According to HSE06, O incorporated on the C sublattice in 211 MAX phase vanadium aluminium carbide (1 in every 8 substituted) has a density of states within about 0.4 eV of the Fermi level of 0.417 states/eV per atom.

According to WC, a neutral S vacancy (5-fold site) in Sn4S5 in I4/m (36-atom cell) has a density of states within about 0.4 eV of the Fermi level of 0.158 states/eV per atom.

At the AM05 level, BaSr2Ag3O6 in C2/m shows a density of states within about 0.4 eV of the Fermi level of 0.191 states/eV per atom.

At the optB88-vdW level, Fe substituting for V in 1T-VS2 in P-3m1 (25% Fe) shows a density of states within about 0.4 eV of the Fermi level of 0.506 states/eV per atom, a spin polarisation near the Fermi level of 8.79 %, a net spin moment of the cell of 0.474 μB and a largest spin moment on one atom of 0.227 μB.